1. adlayer of dmap on Al/Ni-terminated NiAl(110), 0.94 nm² cell, dmap: 1-dimethylamino-2-propoxide: RPBE//rev-vdW-DF2 (remark: not checked against measurements; the surface itself rearranges; a forced packing, past saturation) mean formation energy per adsorbate (5.3 per nm², against CH4(g), H2O(g), NH3(g) and H2(g)) 7.35 eV